* In-Ga-Zn oxide (amorphous, 1:4:1 metal atomic ratio), Ga atom (bonded to 4 O; 3.49 Å from the defect) at an O vacancy holding one H (charge -1; as H on metal; the missing O was bonded to 1 In, 1 Ga and 1 Zn; nearest metals Ga at 1.7 Å, In at 2.0 Å, Zn at 2.2 Å, Ga at 3.2 Å and Ga at 3.7 Å): DFT-r2SCAN (remark: such values missed their lab check; a learned potential made the glass; metals trap two of the electrons, and in HSE06 such forms are almost never as stable as charge +1) ⁷¹Ga NMR quadrupolar coupling parameter C_Q -14.7 MHz, quadrupole asymmetry parameter η 0.76
* ScAl in Pm3̄m, vacancy-mediated migration of Ca, initial Ca substitution on the Al sublattice with an Al vacancy, most stable pair places Ca on a Sc site, chemical-potential bounds set by the pure elements or zero vacancy formation energy, no other compounds considered: DFT-r2SCAN (remark: this method missed its lab check; the whole cell distorts, so it may depend on the cell's size; an upper bound; diffusion in real samples may be far faster) diffusion activation energy at the equilibrium vacancy concentration under Sc-rich conditions 3.20 eV, diffusion activation energy at the equilibrium vacancy concentration under Al-rich conditions 4.19 eV